First-principles data

monoclinic HfZrTiNi4As4 (space group Pm) by DFT (r2SCAN) => Hf 5d contribution to N(EF) in states per eV per Hf atom 0.25, Zr 4d contribution to N(EF) in states per eV per Zr atom 0.30, Ti 3d contribution to N(EF) in states per eV per Ti atom 0.62, Ni 3d contribution to N(EF) in states per eV per Ni atom 0.22, As 4s contribution to N(EF) in states per eV per As atom 0.008, As 4p contribution to N(EF) in states per eV per As atom 0.076